Computed values

trigonal SnReS3Se (#156) | rev-vdW-DF2 | heat of formation: -0.28 eV atom⁻¹
cubic Fe4Al13Si4 (#216) | DFT (PBE) | heat of formation: -0.22 eV atom⁻¹
trigonal ZrW2MoN4 (#156) | DFT (PBEsol) | heat of formation: -0.73 eV atom⁻¹
CoNiSi4 (R-3m) | DFT (PBEsol) | heat of formation: -0.56 eV atom⁻¹